Task: estimate the r2SCAN result for Al11Mg18 (Cm).
Answer: average Mg Bader charge 1.31 e and average Al Bader charge -2.06 e

Task: estimate the r²SCAN+U result for PbAcPuO6 (P-31c).
Answer: average Pb Bader charge 1.48 e, average Ac Bader charge 2.34 e, average Pu Bader charge 2.72 e and average O Bader charge -1.09 e

Q: What does r²SCAN+rVV10 give for Au2BrCs6I3 (C2/m)?
A: The average Cs Bader charge is 0.81 e, the average Au Bader charge is -0.79 e, the average I Bader charge is -0.81 e and the average Br Bader charge is -0.84 e.

Task: estimate the r2SCAN result for AlCr (P4/nmm).
Answer: average Cr Bader charge -0.32 e and average Al Bader charge 0.32 e

Q: What does r2SCAN give for perovskite NO2SrTa?
A: The average Sr Bader charge is 1.59 e, the average Ta Bader charge is 2.85 e, the average O Bader charge is -1.36 e and the average N Bader charge is -1.71 e.

Q: What does r2SCAN give for Al3MgPt4Y2 (P-4m2)?
A: The average Y Bader charge is 1.82 e, the average Mg Bader charge is 1.57 e, the average Pt Bader charge is -2.63 e and the average Al Bader charge is 1.77 e.

Q: What does r2SCAN give for Hf2Pd2Cu2InAl (P-4m2)?
A: The average Hf Bader charge is 1.63 e, the average Pd Bader charge is -1.57 e, the average Cu Bader charge is -0.70 e, the average In Bader charge is 0.06 e and the average Al Bader charge is 1.23 e.

Task: estimate the r2SCAN result for AlAu3Cu4 (P4/mmm).
Answer: average Cu Bader charge -0.04 e, average Au Bader charge -0.52 e and average Al Bader charge 1.75 e

Task: estimate the r2SCAN result for Ti3Cu5 (Fmmm).
Answer: average Ti Bader charge 1.26 e and average Cu Bader charge -0.76 e

Q: What does r2SCAN give for AgPd9Pt2 (P4/mmm)?
A: The average Pd Bader charge is 0.03 e, the average Pt Bader charge is -0.22 e and the average Ag Bader charge is 0.14 e.

Task: estimate the r2SCAN result for Ge4La2V3 (P2_1/c).
Answer: average La Bader charge 1.33 e, average V Bader charge 0.85 e and average Ge Bader charge -1.31 e

Task: estimate the r2SCAN result for Ir9Mn2Zn (P4/mmm).
Answer: average Mn Bader charge 1.03 e, average Ir Bader charge -0.31 e and average Zn Bader charge 0.73 e

Q: What does r2SCAN give for BiHfNbO6 (P4_2nm)?
A: The average Bi Bader charge is 2.03 e, the average Hf Bader charge is 2.74 e, the average Nb Bader charge is 2.89 e and the average O Bader charge is -1.28 e.

Q: What does r2SCAN give for F6PdZr (R-3)?
A: The average Pd Bader charge is 1.42 e, the average Zr Bader charge is 2.89 e and the average F Bader charge is -0.72 e.

Task: estimate the r2SCAN result for Mn2TiV (P4/mmm).
Answer: average Ti Bader charge 1.11 e, average V Bader charge 0.59 e and average Mn Bader charge -0.85 e

Task: estimate the r²SCAN+rVV10 result for GdK3P2 (Ibam).
Answer: average K Bader charge 0.75 e, average Gd Bader charge 1.58 e and average P Bader charge -1.92 e

Q: What does r²SCAN+U give for F3Np (P6_3/mmc)?
A: The average Np Bader charge is 2.41 e and the average F Bader charge is -0.80 e.

Q: What does r2SCAN give for Pt4Y2Zn5 (Fmmm)?
A: The average Y Bader charge is 1.83 e, the average Pt Bader charge is -1.21 e and the average Zn Bader charge is 0.23 e.

Q: What does r²SCAN+rVV10 give for Rb2La2PaS6 (C2/m)?
A: The average Rb Bader charge is 0.82 e, the average La Bader charge is 1.92 e, the average Pa Bader charge is 2.25 e and the average S Bader charge is -1.29 e.

Task: estimate the r²SCAN+rVV10 result for Ag3Al2InSe6 (I-4).
Answer: average Ag Bader charge 0.34 e, average In Bader charge 1.16 e, average Al Bader charge 2.23 e and average Se Bader charge -1.10 e

Q: What does r²SCAN+U+rVV10 give for F6Ga2Ti (P-3m1)?
A: The average Ga Bader charge is 0.88 e, the average Ti Bader charge is 2.59 e and the average F Bader charge is -0.72 e.

Task: estimate the r²SCAN+rVV10 result for (NH4)2Si(NH3)S3·2NH3 (P-1).
Answer: average Si Bader charge 2.82 e, average N Bader charge -1.24 e, average H Bader charge 0.45 e and average S Bader charge -1.40 e

Task: estimate the r²SCAN+rVV10 result for Ag4ZnCl6 (Cc).
Answer: average Ag Bader charge 0.60 e, average Zn Bader charge 1.15 e and average Cl Bader charge -0.59 e

Task: estimate the r2SCAN result for Pt4RhTa (C2/m).
Answer: average Ta Bader charge 1.82 e, average Rh Bader charge 0.01 e and average Pt Bader charge -0.46 e